DFT results

compound & space group & case & measured & theory & remark & result \\
\hline
Hf2CN & R-3m & (11-20) surface, 8.1 Å film & - & DFT-PBEsol & - & DOS within ~0.2 eV of E$_F$ 0.344 states/eV per atom \\
wurtzite GeC & P63mc & (10-10) surface, 14.1 Å film, hydrogen-capped & - & DFT-r2SCAN & - & electron affinity 1.6 eV \\
hcp Ag & P63/mmc & (11-20) surface, 8.6 Å film & bulk Ag (phase not stated): band gap = 0 eV (a metal, no gap) & DFT-PBEsol & - & calculated band-gap energy 0.0 eV \\
HfZrGe$_2$O$_8$ & C2 & neutral Ge vacancy (V$_{Ge}$) (site 2 of 2), 24-atom cell & - & HSE06@PBE & - & calculated max. energy gap near E$_F$ 3.185 eV; calculated HOMO-LUMO gap 2.207 eV; total spin moment per cell 4 μ_B; largest on-site spin moment 0.453 μ_B \\
Rh$_3$CoNi$_2$ & R32 & - & - & DFT-PBEsol & - & calculated band-gap energy 0.0 eV \\
HfZrSi$_2$O$_8$ & I$\bar{4}$ & neutral Zr vacancy (V$_{Zr}$), 60-atom cell & - & DFT-r2SCAN & - & total spin moment per cell 4 μ_B; largest on-site spin moment 0.408 μ_B \\
SrCaPbTiO$_6$ & I$\bar{4}$ & - & - & SCAN & doubtful: it includes the strain energy of another functional's geometry & ΔE$_f$ -2.7 eV per atom \\
FePd (10$\bar{1}$0) surface & P6$_3$/mmc & 9.3 Å film & - & MEAM (force field) & - & E$_{surf}$ 1.8 J/m^2 \\
ordered In$_{0.5}$Ga$_{0.5}$Sb & P3m1 & neutral Sb on the In site (Sb$_{In}$), 36-atom cell & - & DFT-PBEsol & - & average outward displacement of the defect's nearest neighbors 0.120 Å; largest displacement magnitude among host-lattice atoms 0.164 Å \\
antifluorite K$_2$Se & - & - & - & DFT-r2SCAN & - & v$_L$ (polycrystal) 3.571 km/s; transverse acoustic velocity v$_T$ in polycrystalline form 1.939 km/s; Debye temperature from elastic wave velocities 191.9 K \\
Ta$_2$MoCo$_9$ (0001) surface & R$\bar{3}$m & 12.3 Å film & - & DFT-r2SCAN & - & work function Φ 5.0 eV \\
W2CSi & P-6m2 & (11-20) surface, 5.9 Å film & - & DFT-PBEsol & - & mean nearest-neighbour distance 2.166 Å; height difference between the highest and lowest nuclei in the film 4.577 Å; shortest interatomic contact 1.985 Å \\
Ge$_{18}$SnC$_5$ & P31m & - & - & DFT-PBEsol & - & ρ$_{calc}$ 5.622 g/cm³; mean nearest-neighbour distance 2.181 Å; a-axis lattice constant 6.426 Å; c 12.27 Å; mean Sn–neighbor distance (4 nearest neighbors) 2.594 Å; mean C–neighbor distance (4 nearest neighbors) 2.127 Å \\
In₂AlGaO₆ & Cm & - & - & PBE+D3(BJ) & - & electron effective mass m* 0.21 mₑ \\
SrCaMg4 & P63mc & - & - & PET-MAD-S 1.6 (machine-learned potential) & - & V/N 30 A^3/atom \\
ordered CdS$_{0.2}$Te$_{0.8}$ (11$\bar{2}$0) surface & R3m & 6.7 Å film & - & DFT-PBE & - & electron affinity 3.3 eV \\